DFT results

Calculations on a (001)-oriented surface of InGaN2 (I-42d, no. 122) (outermost layer half a plane of N, subsurface InGa) with r2SCAN yield a calculated surface band gap of 0.30 eV. With r2SCAN+U, we obtain for the (110) surface of alpha-MnMoO4-type CrVO4 (C2/m) (ending in O over O and Cr) a calculated surface band gap of 2.22 eV.